Simulation summary

| crystal | symmetry | method | remark | net magnetic moment [μB/atom] |
|---|---|---|---|---|
| tetragonal In2LiAsSe2 | I-4m2, #119 | r2SCAN+rVV10 | - | 0.00 |
| tetragonal Nb3Ru2O10 | P42/mnm, #136 | r²SCAN | the magnetic order is undecided | 0.07 |